- bare, unpassivated (110) RuAl, Pt atom (in C8H12Pt; bonded to 3 C, and to Al and 2 Ru of the surface) of reacted Pt(MeCp)Me3 (split into C8H12Pt (on Al and Ru), CH3 (on Al and Ru) and H (on Ru)), coverage 1.00 × 10¹⁴ cm⁻²: r2SCAN on r2SCAN+rVV10 geometries (remark: other products may be lower) ground-state QTAIM charge of Pt -0.18 e, net Bader charge of the core-ionized platinum atom, core-hole charge included -0.14 e, Bader electrons gained by the adsorbate upon core-hole creation (overestimates the charge transfer) 0.89
- amorphous Ga-Zn oxide (Ga:Zn = 5:1), Zn atom (neighbours O at 1.93, 1.94 and 1.97 Å; nearest metal Ga at 2.95 Å; 2.34 Å from the defect) at an O vacancy (charge +1; the missing O was bonded to 2 Ga and 1 Zn; nearest metals Ga at 1.5 Å, Zn at 2.3 Å, Ga at 2.4 Å, Ga at 3.0 Å and Zn at 3.5 Å): r2SCAN (remark: not checked against measurements; a learned potential made the glass; the isotropic part lacks core polarization; this form is never the stable one in HSE06) isotropic value of the ⁶⁷Zn hyperfine A tensor 30.9 MHz, smallest-magnitude principal value of the ⁶⁷Zn hyperfine tensor 27.4 MHz, intermediate-magnitude principal value of the ⁶⁷Zn hyperfine tensor 29.1 MHz, largest-magnitude principal value of the ⁶⁷Zn hyperfine tensor 36.2 MHz
- AgMgLa [No. 189], r²SCAN geometry: r2SCAN+SOC ballistic conductance per unit area across the (0001) plane 0.562 ×10¹⁵ S/m², ballistic conductance per unit area across the (101̄0) plane 0.353 ×10¹⁵ S/m², ballistic conductance per unit area across the (112̄0) plane 0.358 ×10¹⁵ S/m², ballistic conductance per unit area across the (101̄1) plane 0.521 ×10¹⁵ S/m²
- HfRuSi [P-62m], r2SCAN structure: r2SCAN+SOC + Boltzmann transport with a constant relaxation time (remark: the same calculation in r2SCAN missed its lab check on Hall coefficients for a constant mean free path; so anisotropic that a polycrystal's value can lie far from the mean) low-field Hall coefficient R_0 for H ∥ a at T = 295 K -0.481 ×10⁻¹⁰ m³/C, ordinary Hall coefficient R_0 in the low-field limit (T = 295 K, H ∥ c, negative for electrons) -9.38 ×10⁻¹⁰ m³/C, direction-averaged initial slope dρ_H/dB of the ordinary Hall resistivity at 295 K (negative if electron-like) -3.45 ×10⁻¹⁰ m³/C
- gas-phase dissociative electron attachment e⁻ + AsCl2(NHMe) → AsCl2⁻ + NHMe: r2SCAN-D4//ωB97X-D3(BJ) (remark: not checked against measurements; a ground state's spin is unsure) thermochemical onset at 0 K 0.96 eV
- intermediate in the aqueous cleavage of the Ti-N bond of Ti(NH2)3-NHTi(NH2)3 (a cluster model of a nitrogen-rich nitride of Ti) by F⁻, 3 further explicit waters, etchant at 1 mol/L, a path on which the metal first binds the new group; at this point: with the bond whole and a new group other than water on the metal: B3LYP-D4/C-PCM interatomic distance r(Ti-N) for the bond to the departing group 2.178 Å
- SiCl₂ on O-precovered Ir(111) (quarter monolayer, fcc hollows, 2×2 periodicity), molecular adsorbate, areal density 0.98 nm⁻²: r2SCAN+rVV10 (remark: a bond of the surface opens) shortest interfacial Cl-Ir bond, adsorbate Cl to substrate Ir 2.46 Å, shortest interfacial Si-Ir bond, adsorbate Si to substrate Ir 2.32 Å, shortest interfacial Si-O bond, adsorbate Si to substrate O 1.61 Å, maximum adsorption-induced Si–Cl bond length change 0.110 Å
- gas-phase RhS₂ fragmenting into RhS and atomic sulfur: B2GP-PLYP-D3(BJ)//ωB97X-D3(BJ) (remark: not checked against measurements; a ground state's spin is unsure; a species has a lower, rearranged form) bond dissociation energy at 0 K 3.39 eV